Simulation summary

At the vdW-DF-cx level, BePbSTe [R3m] (remark: doubtful) shows a density of states within about 0.2 eV of the Fermi energy of 0.257 states/eV per atom.
At the r2SCAN meta-GGA level, Ti$_{2}$IrPdSi$_{4}$ [Pm] (uniaxial [010] strain of -1.5%) shows a density of states within about 0.2 eV of the Fermi energy of 0.504 states/eV per atom, an elastic strain energy of 1.203 meV/atom and an axial stress under uniaxial loading (tensile positive) of -1.672 GPa.
At the LDA (VWN) level, a 2D sheet of CdFePBr (remark: not the ground state) shows a density of states within about 0.2 eV of the Fermi energy of 0.586 states/eV per atom, a DOS spin polarization near E$_{F}$ of -60.07 % and a largest atomic spin magnetic moment of 2.558 μB.
According to DFT (PBE), ordered NiGe$_{0.5}$Si$_{0.5}$ [Pmn2$_{1}$] (+3% biaxial strain parallel to (001), zero out-of-plane strain) (remark: doubtful) has a density of states within about 0.2 eV of the Fermi energy of 0.317 states/eV per atom and an elastic strain energy of 22.86 meV/atom.
At the LAK level, La$_{2}$RuAlO$_{6}$ [P4/mmm] shows a density of states within about 0.2 eV of the Fermi energy of 0.357 states/eV per atom.
At the r2SCAN+D3(BJ) level, B1 carborundum shows a density of states within about 0.2 eV of the Fermi energy of 0.102 states/eV per atom.
At the DFT (PBE) level, FeIr$_{2}$Sn$_{3}$ [Cmmm] (with the lattice vectors of FeCo$_{2}$Sn$_{3}$) shows a density of states within about 0.2 eV of the Fermi energy of 0.757 states/eV per atom, a DOS spin polarization near E$_{F}$ of -62.25 % and a largest atomic spin magnetic moment of 1.918 μB.
According to rev-vdW-DF2, TiTaAl$_{6}$ [Cmmm] (biaxially strained by +1.5% in the (010) plane) has a density of states within about 0.2 eV of the Fermi energy of 0.321 states/eV per atom.
At the DFT (PBE) level, Mn$_{2}$SbPb [P$\bar{6}$m2] (biaxially strained by +1% in the (0001) plane) shows a density of states within about 0.2 eV of the Fermi energy of 0.540 states/eV per atom, an average electron speed at the Fermi level of 4.913 10⁵ m/s, a DOS spin polarization near E$_{F}$ of -7.43 %, a largest atomic spin magnetic moment of 3.350 μB, an elastic strain energy of 1.164 meV/atom and a direction-averaged in-plane stress σ$_{ip}$ (positive for tension) of 1.019 GPa.
According to DFT (PBEsol), TlAlBi$_{2}$ [P4/mmm] has a density of states within about 0.2 eV of the Fermi energy of 0.534 states/eV per atom.
At the DFT-LDA level, ScAuGe [P6$_{3}$mc] (remark: doubtful) shows a density of states within about 0.2 eV of the Fermi energy of 0.182 states/eV per atom.
At the revPBE level, InW$_{3}$ [Fm$\bar{3}$m] shows a density of states within about 0.2 eV of the Fermi energy of 0.760 states/eV per atom and an average electron speed at the Fermi level of 4.032 10⁵ m/s.
At the r2SCAN meta-GGA level, AgAuAl [R3m] (on the lattice of AgCuAl) shows a density of states within about 0.2 eV of the Fermi energy of 0.249 states/eV per atom and an average electron speed at the Fermi level of 10.19 10⁵ m/s.
At the r2SCAN meta-GGA level, rock-salt TiN [Fm-3m] shows a density of states within about 0.2 eV of the Fermi energy of 0.407 states/eV per atom, an average electron speed at the Fermi level of 7.308 10⁵ m/s, a shear modulus (VRH average) of 197.8 GPa, a Hill Young's modulus E$_{H}$ of 485.0 GPa, a C$_{11}$ of 611.0 GPa and a C$_{12}$ of 136.7 GPa. Experiment gives it a shear modulus of 173 GPa (Brillouin scattering), a Young's modulus of 440 GPa, a C11 of 625 GPa (cubic) and a C12 of 165 GPa (cubic).
At the LAK level, Sr$_{2}$VSbO$_{6}$ [P4/mmm] shows a density of states within about 0.2 eV of the Fermi energy of 0.111 states/eV per atom, a DOS spin polarization near E$_{F}$ of 100 % and a largest atomic spin magnetic moment of 1.879 μB.
At the DFT (PBE) level, Ni2InSn [Fm-3m] (-2% biaxial strain in the (001) plane) shows a density of states within about 0.2 eV of the Fermi energy of 0.336 states/eV per atom, an average electron speed at the Fermi level of 7.664 10⁵ m/s and an elastic strain energy of 5.162 meV/atom.